DFT results

When the B atom at the [1-210]-axis symmetric tilt grain boundary on the (10-13) plane of hcp Ru (1 solute atom per 0.67 nm²) is calculated with r²SCAN (remark: not checked against measurements; the host has moments that may be an artifact), the solute energy at the most stable free-surface site on either side of the fracture, relative to interstitial solution in bulk Ru (negative = segregates) is -1.88 eV.